{"formula": "strontium cadmium silicide SrCdSi", "sg": "I-4m2, No. 119", "xc": "r2SCAN", "phonon-limited basal-plane resistivity at 300 K [μΩ·cm]": 52.42, "phonon contribution to the c-axis resistivity at 300 K [μΩ·cm]": 140.1, "EPC constant λ": 0.483, "300 K electron mean free path [nm]": 4.161}
{"formula": "Ta2AuMg", "sg": "P4/mmm", "case": "on the lattice of Ta2AuAl", "xc": "PBEsol", "remark": "doubtful", "phonon-limited basal-plane resistivity at 300 K [μΩ·cm]": 14.41, "phonon contribution to the c-axis resistivity at 300 K [μΩ·cm]": 33.68, "EPC constant λ": 0.472, "300 K electron mean free path [nm]": 6.703}
{"formula": "intermetallic Ta5Nb2", "sg": "R-3m, No. 166", "xc": "r2SCAN", "phonon-limited basal-plane resistivity at 300 K [μΩ·cm]": 19.51, "phonon contribution to the c-axis resistivity at 300 K [μΩ·cm]": 20.39, "EPC constant λ": 1.071, "300 K electron mean free path [nm]": 2.839}
{"formula": "intermetallic Ag2Cu5Al", "sg": "I4/mmm, No. 139", "xc": "r2SCAN", "phonon-limited basal-plane resistivity at 300 K [μΩ·cm]": 4.565, "phonon contribution to the c-axis resistivity at 300 K [μΩ·cm]": 4.759, "EPC constant λ": 0.229, "300 K electron mean free path [nm]": 20.50}